Computed values

DD-PBE0 on HSE06 geometries gives F on O's site next to Mg on Al's site in α-Al2O3 (R-3c) (charge -1, spin 1/2, about C1 symmetry, nucleus: Al with 5 O at 1.83 to 2.00 Å, 2.69 Å from the atom with the most spin) (remark: this charge is never the stable one; the isotropic part lacks core polarization) an isotropic hyperfine parameter a for ²⁷Al of 203 MHz and an axial part b of the aluminum-27 hyperfine interaction (A∥ = A_iso + 2b) of 10.7 MHz.
DFT-HSE06 predicts that the C_N–Ti_Al complex in AlN (charge -1, spin 1/2, about Cs symmetry, nucleus: Al with 3 N at 1.91 to 1.92 Å and 1 C at 1.92 Å, 3.0 Å from the atom with the most spin) (remark: the isotropic part lacks core polarization) has an isotropic hyperfine parameter a for ²⁷Al of -4.56 MHz and an axial part b of the aluminum-27 hyperfine interaction (A∥ = A_iso + 2b) of 0.63 MHz.